Computed values

We ran r2SCAN+rVV10 on the band of the O-H stretch of weakly hydrogen-bonded OH bonded to Si (one mode per cell) at the reacting site before the step O-SiMe3* + ZrCp(NMe2)3 → O-Zr(C5H5)(NMe2)2* + SiMe3(NMe2) (earlier: SiMe3(NMe2) binds at O-H and loses NMe2 as HNMe2) on SiO2(101) (α-cristobalite, 4.9 single silanols/nm²) (cell covering 1.6 square nanometres) (remark: not checked against measurements) and found that its infrared intensity per cell for polarization perpendicular to the surface is 17 km/mol.